DFT results

Calculations on 3C-SiC [No. 216] (+1% biaxial strain in the (001) plane) with HSE06@PBE yield a computed energy band gap of 2.08 eV. In the lab, unstrained SiC (3C, F-43m) shows a band gap of 2.36 eV (300 K).

With r2SCAN+rVV10, we obtain for ZrTaC2 [P4/mmm] a computed energy band gap of 0.00 eV.